crystal  space group  system  theory  calculated band gap [eV]
LuBa2Cu3O6  P4/mmm, No. 123  -1% biaxial strain in the (110) plane  DFT (PBEsol)  0.0
ZnSn5O6  Pm, No. 6  at 2.5 GPa  r2SCAN+D3(BJ)  0.0